DFT results

Measurements on InN (P63mc) find an electron affinity of 5.8 eV. LDA gives a (10-10)-oriented wurtzite indium nitride surface in P63mc (6.1 Å thick layer) an electron affinity of 4.90 eV.
r2SCAN gives neutral antisite Sb on the Cd sublattice (Sb_Cd) in KCdSb in P4/nmm (supercell size: 24 atoms) a mean outward shift of the defect site's first shell of neighbours of 0.054 Å and a largest shift of a host atom of 0.122 Å.
PBEsol gives a neutral O vacancy defect (Vac_O) (next to 2 Zr) in Ba2TaZrO6 in P4/mmm (30-atom host supercell, chemical potentials taken from the elemental phases) a defect formation energy of 6.61 eV.
PBEsol predicts that Zn substituting for Al in A15 Nb3Al in Pm-3n (25% Zn) has a density of states within about 0.4 eV of the Fermi level of 1.262 states/eV per atom.
r2SCAN predicts that a neutral Zr vacancy defect (Vac_Zr) (site 1 of 3) in HfZr3N4 in C2/m (supercell size: 32 atoms) has a density of states within about 0.4 eV of the Fermi level of 0.237 states/eV per atom.
PBEsol predicts that a neutral Cu interstitial defect (Cu_i) in KMgP in Cmme (biaxially strained by -4.5% in the (110) plane (ordered-cell indices), supercell of 24 atoms) (remark: doubtful) has a theoretical widest gap near the Fermi level of 1.419 eV.
PBEsol predicts that SrRu2As2 in I4/mmm has a density of states within about 0.2 eV of the Fermi level of 0.341 states/eV per atom.
MACE-MPA-0 (machine-learned potential) gives a neutral Br vacancy defect (Vac_Br) in vacancy-ordered double perovskite rubidium hexabromoplatinate (36-atom host supercell, chemical potentials taken from the elemental phases) a defect formation energy of 1.42 eV.